Computed values

ωB97M-V/C-PCM//B3LYP-D4 run on F⁻-mediated splitting of WO₂(OH)-OWO₂OH (WO₃ model cluster) at its W–O bond under aqueous conditions, 1 extra explicit water, etchant concentration 1 mol dm⁻³, route on which the metal binds the new group first (remark: this method missed its lab check; includes the metal's uptake of water; the metal may hold too few waters; with so few waters the separated reactants lie too high, so the etchant seems too reactive; forms with a further bridge, which can be much lower, were left out) finished: ΔGRC relative to isolated reactants (T = 25 °C) = -86.5 kJ/mol, ΔG_TS1 referenced to the separate reactants (W–F bond making and H transfer, T = 25 °C) = -93.5 kJ/mol, Gibbs energy with respect to the infinitely separated reactants of the intermediate with the bond intact and a new group other than water coordinated to the metal at 25 °C = -128.9 kJ/mol, Gibbs free energy of the product complex relative to the separated reactants at 25 °C = -88.0 kJ/mol
r2SCAN+rVV10//rev-vdW-DF2 run on elementary step RuCl₂(CO)₂* → RuCl(CO)₂* + Cl* at the Al/Ru-terminated (110) surface of RuAl (remark: this method puts whole depositions too far uphill; the slab's lower magnetic state isn't used) finished: reaction energy relative to isolated adsorbed species, without coadsorbate interactions = 0.01 eV
HSE06 run on monoclinic HfO₂, N_O-N_O associate, O sites with 4 Hf ligands, mean bond length 2.20 Å, and 4 Hf ligands, mean bond length 2.20 Å, net spin moment 1 μB when the charge is -1 and 0 μB when it is -2, metastable geometry at charge -2 (remark: one charge is never the lowest (negative U); the pair isn't bound at some charges; the host also self-traps holes; such values missed their lab check) finished: FWHM at 0 K of the luminescence from hole capture by a centre of charge -2 = 0.47 eV
PBEsol on HSE06 geometries run on Ge, In_Ge-V_Ge associate, at the measured lattice, charge 0, spin 1/2, about C2h symmetry, nucleus: In with 6 Ge at 2.87 to 2.90 Å, part of the defect, 2.87 Å from the atom with the most spin (remark: probably depends on the cell's size; sensitive to the k-mesh) finished: atomic spin population (Voronoi partitioning) = 0.009 electrons